Calculated properties

Compound  Case  Functional  Remark  Direct multiphonon capture cross-section at 300 K (hole capture at charge -1) [cm²]
monoclinic HfO₂  mercury on the hafnium site, net spin 0 μB at charge 0 and 1 μB at charge -1  HISS + one-dimensional multiphonon theory with HSE06 coupling  a lower electronic state was found; the carrier changes its orbital on the way; one vibration describes it poorly; the host also self-traps holes; near or past the s-wave limit, so it only shows fast capture; such values missed their lab check badly, and real capture can be far faster  4.4e-15